DFT results

Ti2V2Si4As3P in I4mm; PET-OMat-S (machine-learned potential); volume 14.9 A^3/atom